An O atom (bonded to 4 In; 3.00 Å from the defect) at interstitial H (charge +1; as a hydroxyl; nearest metals In at 2.6 Å, Zn at 2.6 Å, In at 2.6 Å, In at 2.7 Å and In at 3.2 Å) in amorphous In-Zn oxide (In:Zn = 1:1) was studied in HSE06 on r2SCAN geometries (remark: such values missed their lab check; a learned potential made the glass), where its oxygen-17 quadrupolar coupling C_Q equals 1.61 MHz. Within HSE06 on r2SCAN geometries, an O atom (bonded to 1 In and 2 Ga; 3.27 Å from the defect) at interstitial H (charge +1; as a hydroxyl; nearest metals Ga at 2.5 Å, Ga at 2.6 Å, Ga at 2.6 Å, Ga at 3.1 Å and Ga at 3.2 Å) in amorphous 1:4:1 indium-gallium-zinc oxide (remark: such values missed their lab check; a learned potential made the glass) is found to have an oxygen-17 quadrupolar coupling C_Q of 4.48 MHz.